When ClF3 adsorbed on Si(100)-(2×1), with one NH2 and one H on each dimer, and every NH2 on the same side of the row (coverage 0.85 per nm², intact) is calculated with ωB97M-V//r2SCAN+rVV10 (remark: not checked against measurements; at best metastable, as a reacted form is lower in r2SCAN+rVV10), the adsorption energy, defined as E(adsorbate/surface) − E(surface) − E(free adsorbate) is -0.65 eV.
When gaseous SiH2FI⁺ (doublet, cation of: fluoroiodosilane) is calculated with ωB97X-D3(BJ), the H–Si–I interatomic angle is 100 °.
When wurtzite AlN with Ca on 8.33% of the cation sites and Hf on 8.33% of the cation sites ((0001) film at +1% biaxial strain, one quasi-random Al40Ca4Hf4N48 cell) is calculated with r²SCAN (remark: not checked against measurements), the ε_11^S (static, ⊥ c) is 8.91 and the static dielectric constant parallel to c at constant strain, ε_∥^S is 11.28.
When a trimethylindium molecule adsorbed on the bare (100) surface of TiN (molecularly adsorbed at 0.86 per nm²) is calculated with r2SCAN+rVV10, the shortest bond from adsorbate In to surface N is 2.33 angstrom and the largest change in In-C bond length on adsorption is 0.047 angstrom.
When a short-circuited NiSi2(110)/wurtzite AlN(0001)/NiSi2(110) capacitor (8 cation planes thick, fluorite-type NiSi2 strained to fit the film, abrupt single-domain model, planes counted from the interface that the polarization points away from) is calculated with r2SCAN+rVV10 (remark: not checked against measurements; an electrode reconstructed), the layer-averaged cation Bader charge (cation layer 7) is 2.40 e and the layer-averaged cation Bader charge (cation layer 8) is 2.29 e.
We ran ωB97M-V//ωB97X-D3(BJ) on gaseous AlMe(Me-amd) (name: (N,N'-dimethylacetamidinato)(methyl)aluminium) and found that its energy of the optimised cation relative to the vertically ionised molecule is -1.10 eV and its E(anion, optimized) − E(anion, neutral geometry) is -0.33 eV.
When CH3 adsorbed on Al-terminated θ-CuAl2(001) is calculated with optB88-vdW//rev-vdW-DF2 (remark: the same calculation in rev-vdW-DF2 missed its lab check on binding energies), the harmonic free energy of adsorption at 10 Pa and 200 °C is -1.14 eV, the harmonic free energy of adsorption at 10 Pa and 300 °C is -0.92 eV and the harmonic free energy of adsorption at 10 Pa and 400 °C is -0.70 eV.
We ran r2SCAN on HSE06 geometries on Si on Ga's site next to interstitial O in InGaZnO4 (space group P2/m) (Ga and Zn ordered in rows, charge 0, spin 1/2, about C1 symmetry, nucleus: Si with 5 O at 1.70 to 1.74 Å, part of the defect, 1.7 Å from the atom with the most spin) (remark: this charge is never the stable one; the isotropic part lacks core polarization) and found that its ²⁹Si isotropic hyperfine coupling constant is 28.8 MHz and its A_dip(²⁹Si) (A∥ = A_iso + 2A_dip) is 0.63 MHz.
We ran rev-vdW-DF2 on C on S's site in free-standing monolayer GaS and found that its favoured charge state q for E_F in the middle of the gap is 0.00 e.
We ran r2SCAN+rVV10 on RuO4 adsorbed on a full inhibitor layer of 2,2,6,6-tetramethyl-3,5-heptanedione (enol) (bound by Hthd + NH2* → C11H19O2* + NH3; 1.7 per nm²), less one molecule per cell, on amorphous Si3N4 with 4.3 NH2 and 4.3 NH per nm² (1.16 nm² cell) (remark: not checked against measurements; one patch of a glass that a learned potential made; the reference layer relaxed to a lower form; the slab has a lower form) and found that its adsorption energy for molecular (undissociated) adsorption, negative if favourable is -0.78 eV.
We ran transition-state theory on r2SCAN+rVV10 (no better than guessing on published processes) on the initial uptake of bis(tert-butylimido)bis(dimethylamido)molybdenum after the inhibitor acetylacetone (enol) (100 Pa; a layer with a one-molecule gap in each cell wherever it stays) on bare Mo(110) versus amorphous Si3N4 with 4.3 NH2 and 4.3 NH per nm² (10 Pa precursor partial pressure) (remark: this method missed its lab check on sticking probabilities; first steps on ideal surfaces, not a film's selectivity; one patch of a glass that a learned potential made; the limits are for a further step that takes 1 s or no time; the slab has a lower form; this approach missed its lab check on selectivity; uptake on Mo(110) may be too low) and found that its lower limit of the common logarithm of the Mo(110)-to-Si3N4 uptake-rate ratio at 350 °C is -12.5 and its upper limit of log10(R_Mo(110)/R_Si3N4) for uptake at 350 °C is -11.1.
We ran r2SCAN+rVV10 on Pca21-phase ZrO2 doped with 6.25% Gd and 3.12% Ge (cation-site basis) and containing 1.56% compensating O vacancies (O-site basis) (zero stress, single Zr29Gd2GeO63 SQS, single domain, axis 1 ∥ long axis, axis 3 ∥ P (fluorite reference)) (remark: not checked against measurements; functionals disagree widely) and found that its piezoelectric coefficient d33 is -1.8 pm/V and its piezoelectric strain coefficient d33,f of a laterally clamped film, along c is -3.08 pm/V.
We ran RPBE//rev-vdW-DF2 on the dissociation of adsorbed CH2C into adsorbed CH2 and C on Si/Ti-terminated C54 TiSi2(131) (a < b < c setting) and found that its E_a from the adsorbed reactant is 1.76 eV.
We ran rev-vdW-DF2 on gaseous Zr(C11H23N2)(C5Me5)(Me)2 (C11H23N2 has SMILES CCN=C([N-]C(C)(C)C)C(C)(C)C) (from the crystal with space group P21/c, 4 formula units per primitive cell, an ordered model of a disordered crystal) and found that its net dipole moment is 2.84 D, its average Zr–N bond length is 2.286 angstrom and its average Zr–C bond length is 2.484 angstrom.
We ran HISS on an O vacancy near the interface of SiO2 on polar 4H-SiC surfaces (depth 2.6 Å in a-SiO2 from interface 1, on Si-face 4H-SiC (0001), site with 2 Si bonds) (remark: one site in one model; not converged with the cell's size; the same calculation in HSE06 missed its lab check) and found that its Fermi level above the 4H-SiC VBM at which charge states +2 and 0 have equal formation energy is 0.97 eV.
We ran r2SCAN+rVV10//rev-vdW-DF2 on Al(acac)(CH3)2 fragment (acac = acetylacetonate) on the Al/Ir-terminated IrAl(110) surface (acac: acetylacetonate) (remark: the same calculation in rev-vdW-DF2 missed its lab check on binding energies; a bond is so stretched that an adsorbate may be little more than its pieces) and found that its harmonic free energy of adsorption at 10 Pa and 200 °C is -0.56 eV, its harmonic free energy of adsorption at 10 Pa and 300 °C is -0.19 eV and its harmonic free energy of adsorption at 10 Pa and 400 °C is 0.18 eV.
When the ligand dissociation step CpAl(CH3CH(CH2)CH3) → Al(CH3CH(CH2)CH3) + Cp on NiAl(110) (Al/Ni-terminated, all species adsorbed) is calculated with r2SCAN+rVV10//rev-vdW-DF2 (remark: this method puts whole depositions too far uphill), the ΔE_r (each adsorbed species calculated separately) is -0.37 eV.
We ran r²SCAN on the Σ3 (112) symmetric tilt grain boundary about the [1-10] axis in CsCl-type RuAl, with Si substituting for Al (solute coverage 1.15 atoms/nm²) (remark: not checked against measurements; the solute's site lies off the boundary plane) and found that its ΔE_seg, most stable site, referenced to the like site in bulk RuAl (negative for binding) is 0.09 eV.
When the aqueous conversion of [MoOCl(OH)3(H2O)]⁻ (distorted octahedral, doublet) to [MoOCl(OH)3]⁻ (trigonal bipyramidal, doublet) (balanced with H2O(l)) is calculated with r2SCAN-D4/SMD//B3LYP-D4 with no outer waters (remark: not checked against measurements), the change in standard Gibbs free energy at 25 °C is -12.5 kJ/mol.
When H3PO4 attack on cyclic Si(OH)2O(SiH2O) (a molecular model of strained SiO2) in aqueous solution with cleavage of the Si–O bond at Si(OH)2-O (3 extra explicit H2O, [etchant] = 1 M, associative pathway) is calculated with r2SCAN-D4/SMD//B3LYP-D4 (remark: this method missed its lab check; in ωB97M-V/SMD it lies below a neighboring minimum, so is no barrier from that side; a structure keeps a stray imaginary mode), the ΔG of TS2 vs. separated reactants (H transfer, 25 °C) is -2.8 kJ/mol.
We ran r2SCAN-D4/SMD//B3LYP-D4 on the aqueous cleavage of the Si-H bond of Si(SiH3)(CH3)(OH)-H (a cluster model of silicon with carbon) by F⁻ (3 extra explicit H2O, [etchant] = 1 M, associative pathway) (remark: this method missed its lab check) and found that its ΔG(separated reactants → reactant complex) at 25 °C is 15.0 kJ/mol, its Gibbs free energy of the first intermediate (adduct) relative to the separated reactants at 25 °C is 45.8 kJ/mol, its Gibbs free energy of TS2 (Si–H bond cleavage) relative to the separated reactants at 25 °C is 71.0 kJ/mol, its ΔG of the second intermediate vs. separated reactants (bond broken, new group bound to the center, 25 °C) is 52.3 kJ/mol and its G(product complex) − G(separated reactants) at 25 °C is -61.9 kJ/mol.
We ran transition-state theory on HSE06-D3(BJ)//r2SCAN+rVV10 on the reaction O-H* + O-InMe2* → (O)2InMe* + CH4 (later ligand exchange; following O-H* + InMe3 → O-InMe2* + CH4; the grafted In is bonded to one O of the surface) on amorphous SiO2 with 4.1 OH per nm² (1.45 nm² cell) (remark: r2SCAN+rVV10 missed its lab check on barriers; one patch of a glass that a learned potential made) and found that its log₁₀ of the first-order rate constant for barrier crossing at 100 °C, in s⁻¹ is -0.7, its log₁₀ of the first-order rate constant for barrier crossing at 200 °C, in s⁻¹ is 2.1, its log₁₀ of the first-order rate constant for barrier crossing at 300 °C, in s⁻¹ is 3.9 and its log₁₀ of the first-order rate constant for barrier crossing at 400 °C, in s⁻¹ is 5.2.
We ran r2SCAN + T-matrix and Boltzmann transport on a substitutional Li impurity at the Sn site in tetragonal rutile SnO2 (BTE-RTA, T = 300 K, q = -3, n_def = 1e20 cm⁻³, carrier-phonon scattering not included) (remark: this method missed its lab check on dopants that give free carriers; the defect's scattering is probably a little low) and found that its frequency below which phonons contribute 50% of κ_L is 2.3 THz and its phonon mean free path ℓ at which the normalised accumulated κ is 50% is 79 nm.
We ran HSE06 on interstitial Mn (Mn_i) diffusion in cubic C (space group Fd-3m, #227) (path: the lowest for long-range travel, charge 0) (remark: a change of spin could lower the barrier; the same calculation in r2SCAN missed its lab check) and found that its lowest principal value of the elastic dipole difference, saddle point minus orientation-averaged ground state (positive = expansive) is -28.8 eV, its middle eigenvalue of ΔP = P_saddle − ⟨P_ground state⟩, with ⟨ ⟩ the average over orientations (positive for lattice expansion) is 21.6 eV and its largest eigenvalue of ΔP_ij = P_ij(saddle) − ⟨P_ij(ground state)⟩ averaged over orientations (positive for lattice expansion) is 21.6 eV.
We ran r2SCAN+rVV10 on a free-standing (011) slab of monoclinic (P21/c) ZrO2 with 8 cation layers (3 HF adsorbed on each surface per 38 Å² cell) (remark: not checked against measurements) and found that its average bond length d_avg between surface OH and its 3 coordinating cations is 2.29 angstrom, its average q_Bader of surface OH bound to 3 cations is -0.69 e, its ⟨d_M–H2O⟩ for 1-coordinate surface H2O is 2.31 angstrom and its mean Bader charge q_B of surface H2O ligands bound to 1 metal centre is 0.06 e.
We ran ωB97M-V//r2SCAN+rVV10 on the reaction PH3(g) + H* → PH2* + H2(g) (exchange with a surface group; the two bonds swap partners) at a surface Ge atom on hydrogen-covered germanium (110) surface (slab model with a 1.36 nm² lateral cell) (remark: not checked against measurements) and found that its E_a from the adsorbed state is 2.56 eV, its ΔE_TS with reactants at infinite separation as reference is 2.38 eV, its activation energy of the reverse reaction starting from the adsorbed products is 2.67 eV and its maximum uphill energy along the full pathway through desorption, from any state to any later one is 2.56 eV.
When cubic InP (space group F-43m, #216) (stretched along [111] with all other stress components relaxed to a constant 4 GPa hydrostatic pressure, stress and strain in excess of their hydrostatic values) is calculated with r²SCAN, the volume strain ε_V in tension at ε = 1% is 0.5 %, the volume strain ε_V in tension at ε = 2.5% is 1.2 %, the volume strain ε_V in tension at ε = 5% is 2.4 %, the volume strain ε_V in tension at ε = 7.5% is 3.7 %, the volume strain ε_V in tension at ε = 10% is 5.2 % and the volume strain ε_V in tension at ε = 12.5% is 6.7 %.
When wurtzite AlN with 25% Sc on the cation sublattice, the Sc atoms occupying only every other basal plane (unstressed, Al36Sc12N48 simulation cell, collective (uniform) polarization switching through a layered hexagonal intermediate structure) is calculated with LDA (remark: the same calculation in r2SCAN+rVV10 missed its lab check; real films switch at far lower fields), the E_c,int from the path's maximum slope, forward direction is 16.1 MV/cm and the intrinsic coercive field from the maximum slope of the switching path, backward is 16.0 MV/cm.
We ran harmonic transition-state theory on RPBE//rev-vdW-DF2 on the conversion of Ti(CH3CH(CH2)CH3)F3* + H* to TiF3* + CH3CH(CH3)CH3* over the Al-terminated (110) surface of Al3Ti and found that its log10 k_fwd (s⁻¹ per site, unit coverages) at 200 °C is 8.8, its log10 k_fwd (s⁻¹ per site, unit coverages) at 300 °C is 9.6, its log10 k_fwd (s⁻¹ per site, unit coverages) at 400 °C is 10.2 and its log10 k_b (s⁻¹ per site, unit coverages) at 300 °C is 4.6.
We ran rev-vdW-DF2 on cyclo[C(CHCH2)CHCHCHCH]* + O* → cyclo[C(CHCH)CHCHCHCH]* + OH* on Mo(110) (remark: this method missed its lab check) and found that its E_a relative to separately adsorbed reactants is 1.32 eV.
We ran HSE06 on Cr at an interstitial site in cubic In4AsP3 (space group P-43m, #215) (atomically ordered alloy) (remark: a lower state may be missing; less sure for a partly filled d or f shell; a charge may not be stable; this method missed its lab check) and found that its ε(+1/+2) − E_v is 0.09 eV and its E_c − ε(+1/+2) is 1.05 eV.
We ran optB88-vdW on rev-vdW-DF2 geometries on an ordered monolayer of the sulfonic acid C10H5F17O3S (R-SO3H → RSO3* + H*, R = 1H,1H,2H,2H-perfluorodecyl, H* on a surface anion) on bare monoclinic WO3(001) (3.69 molecules per nm², 2 per cell) (remark: not checked against measurements; protons moved, so the layer isn't quite the equation's product) and found that its reaction energy per molecule relative to the uncoated surface and gas-phase molecules (negative = favorable) is -2.71 eV.